crystal; symmetry; case; method; remark; result
Zn3CdHgSeTe4; Pm; -; PBEsol; doubtful: the gap is so narrow that the bands may be crossed or inverted; calculated band gap 0.02 eV
Mg3Pb4S7; R-3m; neutral S vacancy defect (VS) (site 4 of 4), calculated in a cell of 42 atoms; PBEsol; -; density of states within about 0.4 eV of the Fermi level 0.126 states/eV per atom
ramsdellite-type titanium dioxide; -; substitutional Ir impurity at the Ti site (IrTi), 1-in-8 replacement; LDA; -; calculated gap between filled and empty levels 0.000 eV
Co2Ag2Cu3; Cm; substitutional Pd impurity at the Ag site (PdAg) (next to 4 Ag, 5 Co and 3 Cu), 1-in-10 replacement; r2SCAN; -; substitution energy -0.72 eV
Nb5Ir7; Pmm2; Ag substituting for Ir (site 5 of 5), 1 in 14; MACE-MPA-0 (machine-learned potential); -; substitution energy 1.69 eV
SrMg2H6; P4/mmm; Sb substituting for Mg, 1 in 8; SCAN; -; "net spin moment of the cell 1 μB; largest spin moment on one atom 0.265 μB"
BaAl2Te4; P4/nbm; (100) face, 16.9 Å thick film; LDA; -; electron affinity 3.96 eV
ordered Mg0.5Hg0.5S; Cm; -; PBEsol; -; "calculated widest gap near the Fermi level 1.056 eV; calculated gap between filled and empty levels 1.056 eV"
NbWV2O8; Cm; substitutional F impurity at the O site (F_O) (site 4 of 8), 1-in-24 replacement; LDA; -; "density of states within about 0.4 eV of the Fermi level 0.456 states/eV per atom; spin polarisation near the Fermi level 64.58 %; net spin moment of the cell 14.95 μB; largest spin moment on one atom 2.044 μB"
NbPO5; P4/nmm; Sn substituting for Nb, 1 in 4; r²SCAN+SOC; -; "net spin moment of the cell 0.974 μB; largest spin moment on one atom 0.609 μB; largest orbital moment on one atom, in size 0.168 μB"
LaYPt2; Amm2; -; r²SCAN+SOC; -; volume 23.6 Å³/atom
Zr5Ge4; P63/mcm; Sc substituting for Zr (8-fold site), 1 in 20; r2SCAN; -; substitution energy 0.29 eV
Sr4YTe5; I4/m; (110) face, 21.7 Å thick film; r2SCAN; -; work function 2.01 eV
HoCsSe2; R-3m; -; PBEsol; doubtful: the cells may be in different spin or electronic states, so their differences needn't come from the stated change; largest spin moment on one atom 3.788 μB
Pb2AuI7; P-1; (100) face, 4.3 Å thick film; HSE06; -; surface energy 0.04 J/m2
CuHg2AlSe4; I-4; -; MACE-MPA-0 (machine-learned potential); -; "elastic constant C44 26.42 GPa; Poisson's ratio (Hill average) 0.340; longitudinal speed of sound in a polycrystal 3.353 km/s; transverse speed of sound in a polycrystal 1.649 km/s; elastic Debye temperature 185.5 K"